Computed values

At the r2SCAN meta-GGA level, a Ga atom (neighbours O at 1.82, 1.84, 1.88, 2.01 and 2.28 Å; nearest metal Zn at 2.87 Å) in amorphous InGaZnO$_{4}$ (a-InGaZnO$_{4}$) (defect-free, melt-quenched sample 2) (remark: not checked against measurements; a learned potential made the glass) shows an initial-state Ga 1s binding-energy shift (relative to its element's mean in the defect-free film) of 0.12 eV.